DFT results

Cs2 Pb1 Se3 [C2/m, monoclinic] / MS2 / V/N 42.3 Å^3/atom